DFT results

Li4ScNbN4 [P2/m], under uniaxial strain of -1% in the [100] direction
functional: PBEsol
longest N–X distance (X = first-shell neighbor): 2.218 Å
mean transverse strain ε_trans: 0.137 %

LuSc2N3 [Immm], under uniaxial strain of +1.6% in the [001] direction
functional: PBE
longest N–X distance (X = first-shell neighbor): 2.356 Å
mean transverse strain ε_trans: -0.282 %

Ti2N2O [Cmc21]
functional: PBE
longest N–X distance (X = first-shell neighbor): 1.929 Å

CeNO4 [Cmcm], +1.5% uniaxial strain along [100]
functional: PBE
longest N–X distance (X = first-shell neighbor): 1.296 Å
mean transverse strain ε_trans: -0.336 %

Sc4AlGaN6 [C2/m], +2.4% (001) biaxial strain
functional: PBEsol
longest N–X distance (X = first-shell neighbor): 2.349 Å
strain along the (001) plane normal: -1.038 %

HfZrN [Cmmm], under uniaxial strain of -2% in the [010] direction
functional: r2SCAN
longest N–X distance (X = first-shell neighbor): 2.259 Å
mean transverse strain ε_trans: 0.459 %

Nb2W3C2N3 [Pm], +3% (010) biaxial strain
functional: LDA
longest N–X distance (X = first-shell neighbor): 2.244 Å
strain along the (010) plane normal: -1.147 %

anosovite-type Ta3N5, -2% (001) biaxial strain
functional: PBEsol
longest N–X distance (X = first-shell neighbor): 2.221 Å
strain along the (001) plane normal: 1.675 %

CrNb2CN2 [Immm], +3.6% (001) biaxial strain
functional: PBEsol
longest N–X distance (X = first-shell neighbor): 2.270 Å
strain along the (001) plane normal: -2.616 %

Y2Sc3N5 [C2/m], +1% biaxial strain in the (100) plane
functional: r2SCAN
longest N–X distance (X = first-shell neighbor): 2.453 Å
strain along the (100) plane normal: -0.451 %

Ga2AlN3 [Immm], under uniaxial strain of +0.5% in the [001] direction
functional: r2SCAN
longest N–X distance (X = first-shell neighbor): 2.128 Å
mean transverse strain ε_trans: -0.097 %

Ge3Si3N8 [C2], -0.8% biaxial strain in the (001) plane
functional: PBEsol
longest N–X distance (X = first-shell neighbor): 1.862 Å
strain along the (001) plane normal: 0.476 %

Ge2HfN4 [Cc], +1% (100) biaxial strain
functional: PBEsol
longest N–X distance (X = first-shell neighbor): 2.076 Å
strain along the (100) plane normal: -0.604 %

Al3B5N8 [Imm2], under 4.5 GPa
functional: rev-vdW-DF2
longest N–X distance (X = first-shell neighbor): 1.625 Å
ΔV/V0: -8.932 %

HfZr2Ti2N5 [C2/m], +2% (001) biaxial strain
functional: PBE
longest N–X distance (X = first-shell neighbor): 2.311 Å
strain along the (001) plane normal: -1.222 %

Zr3CN2 [Immm]
functional: r2SCAN
longest N–X distance (X = first-shell neighbor): 2.344 Å

GaB2N3 [Imm2], -1.6% (001) biaxial strain
functional: PBEsol
longest N–X distance (X = first-shell neighbor): 1.618 Å
strain along the (001) plane normal: 1.062 %

WMoN2 [Imm2]
functional: PBEsol
longest N–X distance (X = first-shell neighbor): 2.178 Å

Ta2WCN2 [Pm], -2.4% (010) biaxial strain
functional: PBE
longest N–X distance (X = first-shell neighbor): 2.160 Å
strain along the (010) plane normal: 1.205 %

HfTi3N4 [C2/m], +1.5% (001) biaxial strain
functional: r2SCAN
longest N–X distance (X = first-shell neighbor): 2.207 Å
strain along the (001) plane normal: -0.943 %

AlB5N6 [Cm], -3.6% (100) biaxial strain
functional: LDA
longest N–X distance (X = first-shell neighbor): 1.798 Å
strain along the (100) plane normal: 1.513 %

Li3FeN2 [Ibam], under uniaxial strain of +0.5% in the [010] direction
functional: PBEsol
longest N–X distance (X = first-shell neighbor): 2.144 Å
mean transverse strain ε_trans: -0.035 %

In2Al2N3P [Pmm2], under uniaxial strain of +3% in the [100] direction
functional: LDA
longest N–X distance (X = first-shell neighbor): 2.169 Å
mean transverse strain ε_trans: -1.044 %

WMo2N3 [Cmc21]
functional: r2SCAN
longest N–X distance (X = first-shell neighbor): 2.199 Å